First-principles data

- reaction Si2H6* → 2 SiH3* on Si-terminated NbSi2(10-12) precovered with 5.2 I per nm², simulation cell of 1.53 nm² in the surface plane: RPBE//rev-vdW-DF2 (remark: the layer rearranges into a higher form than its reference, and a lower one may exist; any barrier to entering the layer is left out; no saddle, and the path may rise further) energy of the proposed path's top relative to the gas-phase reactant 2.36 eV